DFT results

1. Al4B3P7 [Imm2], on the lattice of Al4B3As7: TASK (remark: doubtful) mean electron mass 0.34 m_e
2. cubic Mn3B7O13Br boracite, parallel spins: LDA net moment 0.62 μB/atom
3. LiAgIn2Se4 (lithium silver indium selenide) [I-4]: HISS elastic Debye temperature 198.2 K
4. CsCrSb2S7 [C2]: PBEsol energy of formation -0.38 eV/atom
5. Zr3HfO8 (zirconium hafnium oxide) [Pmm2]: r²SCAN mean electron mass 0.87 m_e
6. SrAg2SnS3Se [P1], +1.5% uniaxial strain along [010], other dimensions held: PET-OMat-S (machine-learned potential) (remark: doubtful: a control may not isolate what it is meant to, or may not be quite as described) energy relative to the unstrained cell 0.720 meV/atom, uniaxial stress, positive in tension 0.567 GPa
7. Cr2TaZrC4 [P2/m], on the lattice of Cr2TaNbC4: r²SCAN density of states within about 0.2 eV of the Fermi level 0.348 states/eV per atom, spin polarisation near the Fermi level 53.33 %, shear modulus (Hill average) 197.5 GPa, Young's modulus (Hill average) 482.5 GPa, largest spin moment on one atom 2.217 μB, Poisson's ratio (Hill average) 0.221
8. CuIrSnSe4 [Imma]: HSE06 theoretical band gap 0.93 eV